Computed values

compound; system; method; remark; mean NN distance d_NN of I [Å]; d_min(I–NN) [Å]; longest bond distance from I to its first coordination shell [Å]; I off-center displacement [Å]; mean nearest-neighbour distance at the substitution site in the pristine host [Å]
I-doped InGaZnO4 (R3m, 1.56% of O sites, 7.7×10²⁰ cm⁻³); crystal with Ga and Zn in separate layers, periodic array of neutral dopants, site beside 1 Ga and 3 Zn, at the undoped r2SCAN lattice, site symmetry 3m; r2SCAN; not checked against measurements; 2.582; 2.560; 2.646; 0.36; 1.988